Simulation summary

Calculations on the band of the antisymmetric Hf-N stretch of N bonded to two C and Hf (mixed with the rock of CH3 bonded to N; symmetric N-C stretch of CH3 bonded to N; one mode per cell) at the reacting site after the step Zn-O-H* + Hf(NMe2)4 → Zn-O-Hf(NMe2)3* + HNMe2 (earlier: ZnMe2 binds at O-H and loses Me as CH4, then H2O replaces the grafted group's Me with OH, releasing CH4) on α-cristobalite SiO2(101) surface with 4.9 single silanol groups per nm² (in-plane cell area of 1.6 nm²) with rev-vdW-DF2 (remark: such values missed their lab check in r2SCAN+rVV10; the product may have lower forms) yield a wave number (harmonic) of 527 cm^-1.